Within r²SCAN+rVV10 on rescaled r²SCAN geometries, Br_{i} in Rh in Fm-3m (lowest-energy site, Br coordinated by 6 Rh, Br from HBr with H2 released) (remark: not checked against measurements; the small cell strains the interstitial, raising its energy) is found to have a solution energy E_sol excluding zero-point energy of 7.61 eV and a solution energy with zero-point vibrational energy (ZPVE) evaluated at the r2SCAN level of 7.63 eV. Within rev-vdW-DF2, CHNH2* on W(110) is found to have a q_ads (Bader) of -0.72 e, a work function change upon adsorption at one adsorbate per 1.14 nm² of -0.65 eV and a top harmonic vibrational frequency of the adsorbed species of 3419 cm⁻¹. Within rev-vdW-DF2, MeOH adsorbed on bare TiN(111), ending in Ti (coverage 1.08 per nm², intact) (remark: at best metastable, as a reacted form is lower in r2SCAN+rVV10) is found to have a shortest bond from adsorbate O to surface Ti of 2.30 angstrom. the gas-phase dissociative ionization e⁻ + OsMe2 → OsMe + CH3⁺ + 2 e⁻ was studied in PBE0-D3(BJ)//ωB97X-D3(BJ) (remark: not checked against measurements), where its 0 K thermochemical limit for the reaction equals 12.73 eV. An In atom (bonded to 6 O; 3.68 Å from the defect) at interstitial H (charge -1; as H on metal; nearest metals In at 1.8 Å, In at 2.0 Å, Ga at 2.4 Å, In at 2.9 Å and In at 3.5 Å) in amorphous In-Ga oxide (In:Ga = 3:1) was studied in r2SCAN (remark: such values missed their lab check, which had only other elements; a learned potential made the glass; usually not the lowest form at this charge; includes a lasting rearrangement of the glass), where its ¹¹⁵In NMR quadrupolar coupling parameter C_Q equals 113 MHz and its η (EFG) equals 0.69. Within r²SCAN+rVV10, zb-Al0.67Sc0.33N:Y with Y on 2.08% of cation sites (fully relaxed, single Al31Sc16YN48 SQS) is found to have a unit-cell volume per cation site of 23.53 Å3. Within B2GP-PLYP-D3(BJ)//ωB97X-D3(BJ), gaseous Si(SH)2 (name: bis(sulfanyl)silicon) (remark: not checked against measurements) is found to have a vertical ionization potential of 8.97 eV, an adiabatic ionisation energy of 8.59 eV, an electron affinity (vertical) of 0.34 eV, an adiabatic electron affinity (AEA) of 0.68 eV and a vertical detachment energy of the anion of 1.28 eV. the gas-phase reaction HfF4 + HCl → HfClF3 + HF was studied in CCSD(T)//ωB97X-D3(BJ) (remark: the same calculation in ωB97M-V missed its lab check on activation energies; the saddle lies below the separated products; its basis overbinds saddles with such heavy atoms, so the barrier is probably too low), where its enthalpy of activation at 298 K (singlet pathway, from separated reactants) equals 10.6 kJ/mol. Within ωB97M-V//ωB97X-D3(BJ), gaseous Ta(SH)4 (name: tetrakis(sulfanyl)tantalum) (remark: a ground state's spin is unsure; spin-contaminated) is found to have a Ta 5d contribution to the orbital occupied by the extra electron at the optimized anion geometry of 74 %, a H 1s contribution to the orbital occupied by the extra electron at the optimized anion geometry of 9 %, a S 3p contribution to the orbital occupied by the extra electron at the optimized anion geometry of 6 %, a Ta 6s contribution to the orbital occupied by the extra electron at the optimized anion geometry of 5 %, a residual weight of the relaxed anion's extra-electron orbital after projecting out the occupied free-atom shells of 5 % and an RMS radius of the excess-electron orbital in the relaxed anion of 1.8 angstrom. Within transition-state theory on r²SCAN+rVV10, the reaction O-H* + Ti(NMe2)4 → O-Ti(NMe2)3* + HNMe2 (Ti(NMe2)4 = tetrakis(dimethylamido)titanium) at a full inhibitor layer of bis(dimethylamino)dimethylsilane (bound by SiMe2(NMe2)2 + H* → SiC4H12N* + C2H7N; 2.1 per nm²), less one molecule per cell, on amorphous SiO2 with 4.1 OH per nm² (1.45 nm² cell, gas at 10 Pa) (remark: not checked against measurements; one patch of a glass that a learned potential made; the reference layer relaxed to a lower form; the slab has a lower form; with estimated vibrations) is found to have a log10 of the net rate per site in s⁻¹ at 150 °C, ignoring competing reactions of 4.1, a log10 of the net rate per site in s⁻¹ at 250 °C, ignoring competing reactions of 3.0 and a log10 of the net rate per site in s⁻¹ at 350 °C, ignoring competing reactions of 2.1. Within transition-state theory on r²SCAN-D4//PBE0-D3(BJ), the gas-phase reaction Sb(NEt2)3 + H2O → Sb(NEt2)2(OH) + HNEt2 (remark: not checked against measurements; the barrier from the reactants' complex may be much higher) is found to have a log10 of the effective first-order rate constant in s⁻¹ for 100 Pa of coreactant at 200 °C of 1.0, a log10 of the effective first-order rate constant in s⁻¹ for 100 Pa of coreactant at 300 °C of 1.2 and a log10 of the effective first-order rate constant in s⁻¹ for 100 Pa of coreactant at 400 °C of 1.4. polar orthorhombic (Pca21) Hf0.5Zr0.5O2 with Ca on 9.38% of the cation sites and compensating vacancies on 4.69% of the O sites (stress-free, one quasi-random Zr15Hf14Ca3O61 cell, single domain, axis 1 the long one and 3 along the polarization as counted from fluorite) was studied in r2SCAN (remark: not checked against measurements; the polar phase is strongly distorted; a more distorted form of the stress-free polar phase is lower; uncertain, as one strain is very soft), where its piezoelectric coefficient d33 equals -1.2 pm/V, its piezoelectric coefficient d31 equals 16.2 pm/V, its piezoelectric coefficient d32 equals -19.1 pm/V, its piezoelectric coefficient d15 equals 4.0 pm/V and its piezoelectric coefficient d24 equals 4.5 pm/V. Within HISS, interstitial O in amorphous InGaZnO4 (at a site where it rests at charge 0 as a peroxide ion, with O bonded to Ga at 1.91 Å, In at 2.63 Å, and O bonded to In at 2.17 Å, In at 2.24 Å, Fermi level at the conduction band minimum, against ½O2) (remark: a learned potential made the glass; not checked against measurements, and a related check on crystals missed; a single hole may be bound too weakly; one site in one model; includes a lasting rearrangement of the glass; a lower form of another sort isn't counted) is found to have an E_f (q = -1) of -0.17 eV. a free-standing (111) film of 5 cation layers cut from polar orthorhombic (Pca21) ZrO2 (polar axis c, with 1 × (O replaced by 2 F) on each face per 46 Å² cell) was studied in r²SCAN+rVV10 (remark: not checked against measurements; it may have no barrier to the lower form; only metastable), where its average M–O_3c bond length on the negative polar face equals 2.15 angstrom, its mean Bader charge q_B of oxygen with 3 cation neighbours at the negatively polarised face equals -1.32 e, its average M–O_4c bond length on the negative polar face equals 2.22 angstrom and its mean Bader charge q_B of oxygen with 4 cation neighbours at the negatively polarised face equals -1.35 e. Within rev-vdW-DF2, an ordered monolayer of the amine C10H6F17N (R-NH2 → RNH2*, R = 1H,1H,2H,2H-perfluorodecyl) on bare monoclinic HfO2(001) substrate (3.79 molecules per square nanometre, with 1 in the computational cell) (remark: this kind of calculation missed its lab check) is found to have a SAM thickness (uncoated surface's top atom to molecules' top atom, H atoms excluded) of 14.2 angstrom. Within DD-r²SCAN, S_{C} in 4H-SiC (h configuration on the C sublattice, M(q = +1) = 1 μ_B, M(q = 0) = 0 μ_B) is found to have a mass-weighted atomic displacement between the relaxed +1 and 0 charge states of 1.16 amu^½ Å and a maximum displacement of any atom between the q = +1 and q = 0 geometries of 0.17 angstrom.